Calculated properties

Compound  Space group  Case  Functional  Remark  Result
GaZnMg₆  No. 38  neutral V_Zn defect, 32-atom simulation cell, with respect to the elemental phases  r2SCAN meta-GGA  -  defect formation energy 0.86 eV
Ni₅Pd₂Pt₂(100) surface  No. 12  film 10.4 angstroms in thickness  HISS  doubtful: it includes the strain energy of another functional's geometry  surface energy 1.57 J/m²
Zn₃CaPS₂Cl  No. 71  -  SevenNet-0 (machine-learned potential)  -  energy of formation -0.77 eV per atom
Al₂Ti  No. 141  Ag_Ti defect, substitution level 1/8  HSE06 hybrid DFT  -  substitution energy 1.80 eV
AlLa₃O  No. 221  -  PBEsol+SOC  -  density of states within about 0.4 eV of the Fermi level 0.714 states/eV per atom
ZnAu₂Hf(110) surface  No. 225  film 4.6 angstroms in thickness  r2SCAN meta-GGA  doubtful  density of states within about 0.2 eV of the Fermi level 0.595 states/eV per atom
Hg₄Mg₆SeSTe₈  No. 6  -  DFT (PBEsol)  -  energy of formation -0.59 eV per atom
Y2MnGa8  Cmmm  La substituting for Y, 1 in 6  DFT (PBEsol)  -  lattice constant a 5.952 Å; lattice constant b 5.963 Å; lattice constant c 11.16 Å; mean distance from the doped site to its 12 nearest neighbours 3.032 Å; change in volume per atom 1.915 %